{"compound": "hexagonal Ir3Co3Al2", "space_group": "#187", "system": "Ni-for-Co substitution, 11.1% Ni", "method": "DFT-PBEsol", "remark": "doubtful", "net spin magnetisation per cell [μB]": 11.82}
{"compound": "Ti2VCN2", "space_group": "P-3m1", "system": "(10-10) surface, 10.4 Å film", "method": "DFT-PBE", "remark": "doubtful", "average nearest-neighbor distance ⟨dNN⟩ [Å]": 1.999, "slab thickness d between the centres of the outermost atoms [Å]": 9.230, "shortest interatomic distance [Å]": 1.826}
{"compound": "Sn2S3Se", "space_group": "R-3m", "method": "DFT-r2SCAN", "elastic modulus C44 [GPa]": 26.27, "VRH Poisson's ratio": 0.233, "polycrystalline longitudinal sound velocity [km s⁻¹]": 4.160, "vt (polycrystal) [km s⁻¹]": 2.456, "Debye temperature ΘD from the average sound velocity [K]": 278.7}
{"compound": "rhombohedral BiSb7Te12", "space_group": "#160", "system": "sheet, 2 layers", "method": "HSE03", "E_vac − E_VBM [eV]": 4.76}
{"compound": "trigonal HfTiTaN3", "space_group": "#156", "system": "(11-20) slab, 9.2 Å film", "method": "DFT-r2SCAN", "D(E) averaged from about 0.2 eV below to about 0.2 eV above EF [states/eV per atom]": 0.464}
{"compound": "orthorhombic Fe3Co", "space_group": "#65", "system": "(010) slab, 6.0 Å film", "method": "DFT (LDA)", "D(E) averaged from about 0.2 eV below to about 0.2 eV above EF [states/eV per atom]": 1.046, "near-EF spin polarization [%]": -51.54, "largest atomic spin magnetic moment [μB]": 2.658}
{"compound": "rhombohedral BiSbTe3", "space_group": "#166", "system": "sheet, 2 layers", "method": "DFT (LDA)", "computed min. direct gap [eV]": 0.533}
{"compound": "Ge4Te3Se", "system": "sheet", "method": "DFT-r2SCAN", "electron affinity (EA) [eV]": 3.31}